DFT results

cubic Na$_{2}$NbO$_{6}$Ru in No. 225
functional: r2SCAN
calculated bandgap energy: 0.00 eV

tetragonal Ge$_{2}$HgY$_{2}$ in No. 127
functional: r2SCAN
volume per atom: 22.4 Å³ per atom

tetragonal Sb$_{2}$Ti$_{3}$Zn in No. 115, (001) facet
functional: r2SCAN
γ$_{surf}$: 0.79 J/m²

ScRh2Al in Fm-3m
functional: r2SCAN
D$_{calc}$: 7.80 g cm⁻³
signed distance to the hull of all other phases (positive above): -24 meV per atom
cohesive energy E$_{c}$: 5.79 eV per atom
DOS at E$_{F}$: 0.12 per eV per atom